Computed values

HSE06+rVV10 on r²SCAN+rVV10 geometries run on isolated Cr atom on a suspended pristine 1H-WSe2 monolayer (remark: not checked against measurements; assumes that the spin changes freely) finished: E_b for penetration through the sheet, from the landing site = 2.86 eV
transition-state theory on ωB97M-V//r²SCAN+rVV10 run on amorphous Si3N4 with surface densities of 4.3 NH2 and 4.3 NH per nm², bis(cyclopentadienyl)ruthenium adsorbed on a full inhibitor layer of acetylacetone (enol) (bound by Hacac + NH2* → C5H7O2* + NH3; 3.4 per nm²), less one molecule per cell,, 1.16 nm² cell, gas at 10 Pa (remark: not checked against measurements; one patch of a glass that a learned potential made; the slab has a lower form; with estimated vibrations) finished: log10 of the equilibrium fractional coverage by the intact molecule at 250 °C, ignoring reactions = -5.4
PBEsol on rescaled r²SCAN geometries run on iridium(IV) oxide (P42/mnm, #136), neutral O vacancy, removed O referred to the pure element (remark: not checked against measurements) finished: formation energy = 3.50 eV
scalar-relativistic r²SCAN run on In + Ir system (two neutral atoms in free space), lowest electronic state found, spin-unrestricted finished: expectation value of the S² operator with the atoms 0.9 Å apart = 0.00, expectation value of the S² operator with the atoms 1 Å apart = 0.00, expectation value of the S² operator with the atoms 1.1 Å apart = 0.00, expectation value of the S² operator with the atoms 1.2 Å apart = 0.00, expectation value of the S² operator with the atoms 1.3 Å apart = 0.00, expectation value of the S² operator with the atoms 1.4 Å apart = 0.00
r²SCAN+rVV10 run on monoclinic HfO2(-111) hydroxylated to 2.3 bridged and 2.3 terminal OH groups/nm², C atom (bonded to 2 H, C and Ga, and to Hf of the surface) of intact adsorbed GaEt3, coverage 0.76 per nm² finished: length of the C–H bond = 1.10 Å, bond distance R(C–C) = 1.53 Å, length of the C–Ga bond = 2.01 Å, bond length between adsorbate C and surface Hf = 2.90 Å, height h above the top non-H atom of the adsorbate-free slab = 1.0 Å
HSE06-D3//r²SCAN+rVV10 run on SiH3/Si(100)-(2×1)-Cl (one Cl bonded to each dimer atom), coverage 0.85 per nm², reacted: SiH3Cl (with Cl from the surface, unbound) (remark: not checked against measurements; other products may be lower) finished: E_ads for reactive adsorption from the gas phase (negative if exothermic) = -0.91 eV
harmonic transition-state theory on rev-vdW-DF2 run on CH3F(ads) → CH3(ads) + F(ads) on Si-terminated NiSi2(111) (remark: this method missed its lab check on barriers; a structure isn't fully relaxed) finished: log10 of the rate constant of the forward reaction in s⁻¹ at 200 °C = 5.9, log10 of the rate constant of the forward reaction in s⁻¹ at 300 °C = 7.0, log10 of the rate constant of the forward reaction in s⁻¹ at 400 °C = 7.8, log10 of the reverse rate coefficient in s⁻¹ per surface site at 300 °C, for unit coverages of the reacting species = -15.0, log10 of the reactive uptake coefficient per gas-surface collision at T = 300 °C = -5.5
optB88-vdW//r²SCAN+rVV10 run on amorphous Ta2O5 with 4.7 OH/nm², reaction O-[C4H12NSi]* + MoCl5 → O-MoCl4* + [C4H12NSi]Cl at a full inhibitor layer of bis(dimethylamino)dimethylsilane (bound by SiMe2(NMe2)2 + H* → SiC4H12N* + C2H7N; 3.1 per nm²), less one molecule per cell,, 1.27 nm² cell (remark: not checked against measurements; an unconfirmed saddle; one patch of a glass that a learned potential made; other bonds change too; the adsorbed precursor is ionized, so this holds only at about one per cell; the slab has a lower form) finished: activation barrier relative to the adsorbed state = 1.61 eV